DFT results

- monoclinic Bi3AuCo (#11), -1% biaxial strain in the (001) plane: PBEsol+DMFT largest lasting moment of a d shell in the paramagnet 0.243 μB, largest instantaneous moment of a d shell 1.404 μB, mass enhancement of the quasiparticles 1.294